Q: What does DFT (LDA) give for C22H12S4 (P-1) (at 2 GPa) (remark: doubtful)?
A: The hole conductivity effective mass (directional harmonic mean) is 3.862 mₑ.

Task: estimate the vdW-DF3-opt2 result for As2CaMgRb2 (P-4m2) (remark: doubtful).
Answer: hole conductivity effective mass (directional harmonic mean) 1.064 mₑ

Q: What does r2SCAN+rVV10 give for CHN5O3 (Cc) (-0.8% uniaxial strain along [001])?
A: The hole conductivity effective mass (directional harmonic mean) is 4.151 mₑ.

Q: What does mBJ give for HgSe (P3221) (+2.4% [1-100] uniaxial strain)?
A: The hole conductivity effective mass (directional harmonic mean) is 1.231 mₑ.
As measured, unstrained HgSe (zinc blende, F-43m) has a hole mass of 0.78 m_e.

Q: What does rev-vdW-DF2 give for C6H13ClN2 (Cmc21) (pressure: 3 GPa) (remark: doubtful)?
A: The hole conductivity effective mass (directional harmonic mean) is 5.205 mₑ.

Task: estimate the rev-vdW-DF2 result for Sc2Si4O11 (P-1) (+1.6% uniaxial strain along [100], other dimensions held) (remark: doubtful).
Answer: hole conductivity effective mass (directional harmonic mean) 5.960 mₑ

Task: estimate the DFT-HSE06 result for O4ScY (Cm) (remark: doubtful).
Answer: hole conductivity effective mass (directional harmonic mean) 1.837 mₑ

Q: What does LDA+SOC give for Ar (Im-3m) (pressure: 2 GPa) (remark: doubtful)?
A: The hole conductivity effective mass (directional harmonic mean) is 1.942 mₑ.

Task: estimate the DFT-PBEsol result for SrNiSO6 (P312).
Answer: hole conductivity effective mass (directional harmonic mean) 2.504 mₑ

Q: What does TM give for N2OTi2 (P-3m1)?
A: The hole conductivity effective mass (directional harmonic mean) is 0.253 mₑ.

Q: What does DFT-r2SCAN give for CaGe2S3 (I4/mmm) (cell parameters taken from CaSn2S3)?
A: The hole conductivity effective mass (directional harmonic mean) is 0.196 mₑ.

Task: estimate the DFT-PBEsol result for Sc2Al2B3N7 (Imm2).
Answer: hole conductivity effective mass (directional harmonic mean) 1.457 mₑ

Task: estimate the r2SCAN-L result for Na5AuCl4 (C2/m) (remark: doubtful).
Answer: hole conductivity effective mass (directional harmonic mean) 1.061 mₑ

Task: estimate the TASK result for Cd3HgS2Se2 (R3m).
Answer: hole conductivity effective mass (directional harmonic mean) 0.307 mₑ

Task: estimate the DFT-HSE06 result for MgO3Si post-perovskite (+2.4% [100] uniaxial strain) (remark: doubtful).
Answer: hole conductivity effective mass (directional harmonic mean) 1.271 mₑ

Task: estimate the DFT-r2SCAN result for Pb2AlNbO6 (Fm-3m) (+2.4% uniaxial strain along [110]).
Answer: hole conductivity effective mass (directional harmonic mean) 0.435 mₑ, energy difference ΔE with respect to the unstrained lattice 5.271 meV/atom and uniaxial tensile stress (negative in compression) 5.990 GPa